Simulation summary

Crystal; Space group; Case; Method; Remark; Mean electron mass [m_e]
Ca2CdO3; P-3m1; in the Ca2MgO3 lattice; PBEsol; -; 0.41
AgBC4PN3; R3m; +1.2% uniaxial strain parallel to [11-20]; HSE06; -; 3.18
SrCaCu4O4; I-4m2; -; mBJ; -; 0.61
LiNbO3-type ZnSnO3; -; +1.5% (11-20) biaxial strain; r2SCAN; -; 0.21
SnSi3O6; R3; in the SnGe3O6 lattice; LDA; -; 1.50
RbLiCuAs; P21/m; +3% (001) biaxial strain; TASK; -; 0.35
CdZn3S3Se; Amm2; -; LAK; -; 0.19
CdHgZn3Se5; Imm2; +3% biaxial (001) strain at constant perpendicular cell length; PBEsol; doubtful: the gap is so narrow that the bands may be inverted; 0.03
C10H14MgN4O8; P-1; external pressure of 1 GPa; OFR2; doubtful; 2.29
C7H7ClO4; P-1; external pressure of 0.5 GPa; r2SCAN+D3(BJ); doubtful: two programs disagree under rVV10; 6.34
In2Si2O7; Fd-3m; external pressure of 15 GPa; PBEsol; -; 0.30
NaTaF6; P42/mcm; sheared by +4.5% between the [001] and [110] axes; r2SCAN; doubtful; 6.47
HfSnPt2Se8; P2/m; -; r2SCAN+rVV10; -; 0.36
InAlN2; P-3m1; -; HSE06; -; 0.22
BaAgPTe4; I-4; -; r2SCAN; -; 1.02
Na8AgAuBr6; Immm; -; PBEsol; -; 0.29
vacancy-ordered double perovskite Rb2PtCl6; Fm-3m; -0.5% biaxial strain in the (001) plane; r2SCAN; doubtful; 0.74
YAl3B2N6; P3m1; at 10 GPa; SCAN; doubtful; 1.84
SnSiO3; Cmcm; -; vdW-DF; doubtful: it relaxed to a cell whose proportions differ from the given one's by over 8%; 1.16
Cd2ZnSSe2; Cmc21; -; r2SCAN; -; 0.13
C3H3ClN2O3; P21/m; -; r2SCAN+D4; -; 4.16
CsRbK2Sr4Bi4; I4mm; +1.6% (001) biaxial strain; WC; -; 0.16
CsRbLi2SSe; Amm2; -; r2SCAN; -; 0.37
CsLi2Cl3; P-4m2; in the CsLi2Br3 lattice; r2SCAN; -; 0.45
LaTaN2O; Fmmm; -; PBEsol; -; 0.34
SrSn3Ti4O12; Amm2; at 16 GPa; r2SCAN; doubtful; 0.90
AgAlS2; P3m1; sheared by +3% between the [1-100] and [0001] axes; LDA; doubtful; 0.36
Sc3Ga2Al3P8; Cmm2; -; r2SCAN; -; 0.37
Mg2SbAs3; Cmc21; -; r2SCAN; -; 0.39
Ge6H14O5; C2; external pressure of 3 GPa; r2SCAN+D3(BJ); -; 0.79
Y3GaO6; Cmc21; [100] axis strained by +2.4%, remaining dimensions unchanged; HSE06; -; 0.45
triclinic tetrathiafulvalene (C6H4S4); -; external pressure of 0.5 GPa; rVV10; doubtful; 2.86